Calculated properties

Within r2SCAN meta-GGA, the (11-20) face of BaSrBiAt (R3m, no. 160) (10.0 Å thick layer) is found to have an E_vac − E_VBM of 3.55 eV.
Within DFT (PBEsol), Pt2CuIn4 (R-3m, no. 166) is found to have a lowest zone-center optical phonon frequency (negative if imaginary) of 55.38 1/cm.
Al substituting for Ge in ScAgGe (P-6m2) (1 in 12) was studied in HSE06 hybrid DFT, where its substitution energy equals 0.15 eV.
A neutral Ni-on-Cu antisite in Ni3CuAl4 (Pmmm) (32-atom cell) was studied in HSE06 hybrid DFT, where its density of electronic states g(E) within roughly 0.4 eV on either side of the Fermi level equals 0.256 states/eV per atom.
Sc4Ir2Rh (R-3m, no. 166) was studied in DFT (PBEsol), where its B0 equals 134 GPa.
Within EV93, a neutral S antisite on the Te site in HgZn2S2Te (P3m1, no. 156) (supercell size: 24 atoms) is found to have a calculated widest band gap in the vicinity of the Fermi level of 0.619 eV and a calculated HOMO-LUMO gap of 0.619 eV.
rubidium copper trichloride (RbCuCl3) (I4/mcm, no. 140) was studied in PBEsol+DMFT, where its largest persistent d-electron local moment in the paramagnet equals 0.029 Bohr magnetons, its highest instantaneous on-site magnetic moment of the d electrons equals 0.489 Bohr magnetons and its quasiparticle mass enhancement equals 1.021.
K2NaNbSe4 (I-42m, no. 121) was studied in DFT-LDA, where its harmonic mean of the directional hole effective masses equals 0.850 m0.
Within r2SCAN meta-GGA, neutral interstitial C in Fe3Co4 (I4/mmm, no. 139) (supercell size: 35 atoms) is found to have a density of electronic states g(E) within roughly 0.4 eV on either side of the Fermi level of 0.448 states/eV per atom, a degree of spin polarisation around EF of -36.56 %, a total magnetization of the cell of 78.08 Bohr magnetons and a largest atomic spin magnetic moment of 3.058 Bohr magnetons.
An atomically thin sheet of MgAl2Se4 (R-3m, no. 166) (2L) was studied in HSE06+D3, where its average nearest-neighbour interatomic distance equals 2.387 Å, its height difference Δz between the highest and lowest atoms equals 22.47 Å and its mean interlayer d-spacing equals 12.96 Å.
Within r2SCAN meta-GGA, the (0001) face of Pt2Cu (P63/mmc, no. 194) (6.6 Å thick layer) is found to have a work function of 5.85 eV.
Ru substituting for Fe (next to 8 Fe and 4 Ge) in ordered Fe3Ge0.5Si0.5 (P4/mmm, no. 123) (on 1 of 24 sublattice sites) was studied in DFT (PBEsol), where its cell parameter a equals 3.550 Å, its unit cell dimension c equals 7.216 Å, its average distance from the dopant site to its 12 nearest neighbors equals 2.573 Å and its relative change in volume per atom equals 1.105 %.
The (010) face of Fe5Si (Cmmm, no. 65) (17.7 Å thick layer) was studied in r2SCAN meta-GGA (remark: doubtful), where its work function equals 4.91 eV.
Within HSE06 hybrid DFT, AlB2-type BaGa2 (P6/mmm, no. 191) is found to have a volume of 29.3 Å³/atom.
A neutral Ca vacancy in Ca2Ir2Al3 (C2/m, no. 12) (supercell size: 28 atoms) was studied in r2SCAN meta-GGA, where its average nearest-neighbor outward relaxation at the defect site equals -0.022 Å and its maximum host-atom displacement equals 0.178 Å.
Cd substituting for Al (6-fold site) in Ba3Mg2Al7 (R-3m, no. 166) (on 1 of 28 sublattice sites) was studied in DFT (PBEsol), where its substitution energy equals 0.06 eV.
B substituting for N in LiUN2 (I41/amd) (1 in 16) was studied in DFT (PBEsol), where its density of electronic states g(E) within roughly 0.4 eV on either side of the Fermi level equals 0.939 states/eV per atom, its degree of spin polarisation around EF equals 52.39 %, its total magnetization of the cell equals 6 Bohr magnetons and its largest atomic spin magnetic moment equals 0.766 Bohr magnetons.
Within optB88-vdW, Pb substituting for Al (site 2 of 4) in Hf3WAl8 (R3m, no. 160) (on 1 of 32 sublattice sites) (remark: doubtful: it includes the strain energy of another functional's geometry) is found to have a substitution energy of 3.16 eV.
Within r²SCAN+D3(BJ)-ATM, neutral interstitial H in CuZrBr6 (C2, no. 5) (supercell size: 32 atoms) is found to have a total magnetization of the cell of 3 Bohr magnetons and a largest atomic spin magnetic moment of 0.468 Bohr magnetons.
Within DFT (PBEsol), AuCu2Zn (Pmmm) is found to have a formation energy from the elements of -0.09 eV atom⁻¹.
The (11-20) face of PdNi3GeSi (P3m1, no. 156) (5.9 Å thick layer) was studied in HSEsol, where its calculated band gap equals 0.00 eV.
Within r2SCAN meta-GGA, a neutral La vacancy in La2Ir3PdSi4 (P-4m2) (30-atom cell) is found to have a density of electronic states g(E) within roughly 0.4 eV on either side of the Fermi level of 0.572 states/eV per atom.
C2N2H5Cl (Cmc21, no. 36) was studied in rSCAN (remark: doubtful), where its harmonic mean of the directional hole effective masses equals 6.822 m0.
Within HSE06 hybrid DFT, Tl2InBiBr6 (R3, no. 146) is found to have a calculated widest band gap in the vicinity of the Fermi level of 2.284 eV and a calculated HOMO-LUMO gap of 2.284 eV.
Within PBEsol+DMFT, a neutral Fe vacancy in Nb2FeB2 (P4/mbm, no. 127) (supercell size: 30 atoms) is found to have a largest persistent d-electron local moment in the paramagnet of 1.463 Bohr magnetons and a highest instantaneous on-site magnetic moment of the d electrons of 2.125 Bohr magnetons.
Within r²SCAN+rVV10, the (100) surface of WPtCu (P4/nmm) (6.9 Å film) is found to have a density of electronic states g(E) within roughly 0.2 eV on either side of the Fermi level of 0.624 states/eV per atom.
Within DFT (PBEsol), As substituting for S in Ba3Cr2S6 (R-3c) (1 in 24) (remark: not the ground state) is found to have a total magnetization of the cell of 23 Bohr magnetons and a largest atomic spin magnetic moment of 2.787 Bohr magnetons.
Within DFT-LDA, a neutral native As interstitial in Al6P4AsSb (Pm, no. 6) (48-atom cell, chemical potentials of the pure elements) (remark: doubtful: it includes the strain energy of another functional's geometry) is found to have a formation energy of 2.67 eV.
The (11-20) face of Ta2W3 (R-3m, no. 166) (9.0 Å thick layer) was studied in r2SCAN meta-GGA, where its work function equals 4.77 eV.
Hg substituting for Ga in L12 Fe3Ga (25% Hg doping) was studied in DFT (PBEsol), where its density of electronic states g(E) within roughly 0.4 eV on either side of the Fermi level equals 0.746 states/eV per atom, its degree of spin polarisation around EF equals -22.74 %, its total magnetization of the cell equals 28.04 Bohr magnetons and its largest atomic spin magnetic moment equals 2.397 Bohr magnetons.
Within DFT (PBEsol), Zn substituting for Fe (next to 4 Fe and 4 Si) in gupeiite (triiron silicide) (on 1 of 24 sublattice sites) is found to have a cell parameter a of 5.543 Å, an average distance from the dopant site to its 8 nearest neighbors of 2.454 Å and a relative change in volume per atom of 0.770 %.
Within DFT (PBEsol), K8Na3LiP4 (Imm2, no. 44) is found to have a volume of 29.1 Å³/atom.